Simulation summary

ordered Hg$_{0.4}$Mg$_{0.6}$S$_{0.8}$Se$_{0.2}$ [#160] | DFT (PBEsol) (remark: doubtful: the gap is so narrow that the bands may be inverted) | electron effective mass 0.08 m0
In$_2$ScYN$_4$ [#111] | DFT (PBEsol) | bulk elastic modulus 132 GPa
BaHf3Se8Sr [Cm, no. 8] | hybrid DFT (HSE06) | cell volume per atom 30.0 Å3/atom
SnThK$_2$Se$_2$S$_2$ [#10] | PET-MAD-S 1.6+D3(BJ) (machine-learned potential) | formation energy per atom -1.58 eV/atom